DFT results

Crystal  Space group  System  Theory  Shortest interatomic distance from V in the bulk crystal (charge state 0) [Å]  q_Löwdin(V), bulk, defect charge 0 [e]  Hirshfeld μ(V), bulk site, charge state 0 [μB]  V_rel in bulk (charge state 0) [Å3]
carborundum  P6₃mc, No. 186  V dopant on the Si sublattice at the C core of the 90° Shockley partial on the basal plane, 4H polytype, Burgers vector 1/3⟨1-100⟩, line along ⟨11-20⟩, glide plane (0001), core structure: glide set, with the single-period reconstruction, one defect per 12.3 Å of line  DFT (r2SCAN)  1.96  1.13  0.92  3.9